When tetragonal O₅S₂Tb₂Ti₂ [I4/mmm] is calculated with DFT (r2SCAN), the highest polar LO phonon frequency is 1027 1/cm.
When monoclinic BaMn₂O₁₄Si₄Sr₂ [C2] is calculated with r2SCAN+U and HSE06, the highest polar LO phonon frequency is 1086 1/cm.